{"compound": "YFe5Ga7", "space_group": "Imm2", "method": "r2SCAN + spin-orbit coupling", "magnetic anisotropy energy density [MJ/m³]": 0.11, "magnetocrystalline anisotropy energy [meV per magnetic atom]": 0.026, "μ₀H_a [T]": 0.39, "magnetic hardness parameter κ": 0.52, "upper bound on (BH)_max [kJ/m³]": 102}
{"compound": "Au1 Ca2 Pd3 Si4", "space_group": "P-4m2, tetragonal", "system": "197Au Mössbauer spectrum", "method": "r2SCAN", "Au Mössbauer ΔE_Q [mm/s]": 0.06, "principal EFG component V_zz at the Au site [×10²¹ V/m²]": 0.53, "EFG asymmetry parameter η at the Au site": 0.00}
{"compound": "F2 Fe1 O2", "space_group": "P-1, triclinic", "method": "r2SCAN+U+rVV10", "principal EFG component V_zz at the Fe site [×10²¹ V/m²]": 15.3, "EFG asymmetry parameter η at the Fe site": 0.41, "principal EFG component V_zz at the O site [×10²¹ V/m²]": 14.4, "EFG asymmetry parameter η at the O site": 0.01, "magnitude of the O quadrupole coupling constant [MHz]": 8.91, "highest O NQR frequency [MHz]": 2.67}
{"compound": "Mg1 Pd1 Pt2", "space_group": "P4/mmm, tetragonal", "method": "r2SCAN", "energy width ΔE of the hyperbolic window [eV]": 0.00}
{"compound": "Y6FeGe2", "space_group": "P-62m", "method": "r2SCAN + spin-orbit coupling", "m_orb(Fe) for M ∥ c [Bohr magnetons]": 0.047, "Fe orbital moment for magnetization along the a axis [Bohr magnetons]": 0.053}
{"compound": "LaMgIrO6", "space_group": "P312", "method": "r2SCAN", "principal EFG component V_zz at the Ir site [×10²¹ V/m²]": 3.67, "EFG asymmetry parameter η at the Ir site": 0.00, "magnitude of the Ir quadrupole coupling constant [MHz]": 72.4, "highest Ir NQR frequency [MHz]": 36.2}
{"compound": "N4 Pu2 Sr1 Zn1", "space_group": "Cmcm, orthorhombic", "method": "r2SCAN", "mean Sr Bader volume [Å^3]": 17.8, "mean Zn Bader volume [Å^3]": 10.3, "mean Pu Bader volume [Å^3]": 16.8, "mean N Bader volume [Å^3]": 14.7}
{"compound": "Bi1 Cs3 F7", "space_group": "Cm, monoclinic", "method": "r2SCAN", "electron mass parallel to the a-axis [m₀]": 4.2, "b-axis electron effective mass [m₀]": 16}
{"compound": "Ca3 Fe2 N4", "space_group": "Imm2, orthorhombic", "method": "r2SCAN", "square root of the per-axis mean-square displacement (MSD) of Ca at 298 K [Å]": 0.099, "square root of the per-axis mean-square displacement (MSD) of Fe at 298 K [Å]": 0.083, "square root of the per-axis mean-square displacement (MSD) of N at 298 K [Å]": 0.105}
{"compound": "Ca1 Hf1 Pt2", "space_group": "P4/mmm, tetragonal", "method": "r2SCAN", "magnitude of the Hf quadrupole coupling constant [MHz]": 757, "highest Hf NQR frequency [MHz]": 162, "principal EFG component V_zz at the Pt site [×10²¹ V/m²]": -9.43, "EFG asymmetry parameter η at the Pt site": 0.00}
{"compound": "Ge3 Ir6 Si1 Sr1", "space_group": "P-6m2, hexagonal", "method": "r2SCAN", "principal EFG component V_zz at the Si site [×10²¹ V/m²]": 1.03}
{"compound": "C2 Li2", "space_group": "Immm, orthorhombic", "system": "300 K", "method": "r2SCAN", "frequency below which phonons contribute 50% of κ_L [1/cm]": 163}
{"compound": "Nb2 O4 Sr1", "space_group": "Pbcm, orthorhombic", "method": "r2SCAN + spin-orbit coupling", "conductivity-to-relaxation-time ratio (undoped, a direction, 600 K) [×10¹⁸ per Ω m s]": 1.8e-05, "intrinsic b-axis conductivity per unit relaxation time (σ_b/τ) at T = 600 K [×10¹⁸ per Ω m s]": 1.7e-05, "ratio of c-axis electrical conductivity to relaxation time at 600 K without doping [×10¹⁸ per Ω m s]": 1.8e-05}
{"compound": "In1 Pd1 Pt1", "space_group": "P21/m, monoclinic", "method": "r2SCAN", "principal EFG component V_zz at the Pt site [×10²¹ V/m²]": 3.76, "EFG asymmetry parameter η at the Pt site": 0.17}
{"compound": "amorphous Al2O3 on InGaP2", "method": "r2SCAN", "remark": "a learned potential made the glass; this method failed its lab check", "density ρ of the insulating film [g/cm^3]": 3.015, "insulator ε_∞": 2.713}
{"compound": "C2 Os1 U2", "space_group": "I4/mmm, tetragonal", "system": "189Os Mössbauer spectrum", "method": "r2SCAN", "osmium nuclear quadrupole coupling e²Qq [mm/s]": -36.91, "principal EFG component V_zz at the Os site [×10²¹ V/m²]": -51.8, "EFG asymmetry parameter η at the Os site": 0.00}